According to DFT-r2SCAN, N substituting for O at the (100) twin boundary in monoclinic HfO2 (substituting on the most open O site, charge -1, one solute atom per 1.10 nm²) (remark: not checked against measurements; no finite-size charge correction) has a solute segregation energy, referenced to a substitutional site in bulk HfO2 (negative values favour segregation) of 0.52 eV.